DFT results

tetragonal RbAlS2 [I4/mcm] / r2SCAN+rVV10 / calculated band gap 4.43 eV
cubic K2ScReO6 [Fm-3m] / DD-r2SCANH with spin-orbit coupling / calculated band gap 3.14 eV
GePoO4 [I41/amd] / r2SCAN+D4 / calculated band gap 3.72 eV
NaTl2ScF6 [Fm-3m] / evGW0 / calculated band gap 7.58 eV
LiCa2AuP2 [Pnma] / r2SCAN meta-GGA / calculated band gap 0.71 eV
Tl3AsTe3 [R3m] / HSE06 hybrid DFT / calculated band gap 0.45 eV
orthorhombic PdSn2 [Cmce] / r2SCAN meta-GGA / calculated band gap 0.00 eV; vs measured: PdSn2 (phase not stated): band gap = 0 eV (a metal, no gap)
orthorhombic Au2BrCl [Cmm2] / HSE06 hybrid DFT / calculated band gap 2.48 eV
tetragonal Na4Mg5Se5Cl4 [I4/mmm] / HSE06 hybrid DFT / calculated band gap 2.85 eV
trigonal HfSn2SeS5 [P3m1] / an optimally tuned hybrid with spin-orbit coupling / calculated band gap 1.49 eV
orthorhombic Cs3AuPb4 [Pmmn] / HSE06 hybrid DFT / calculated band gap 0.87 eV
orthorhombic Ti2Zn2GaAl3 [Cmmm] / r2SCAN meta-GGA / calculated band gap 0.00 eV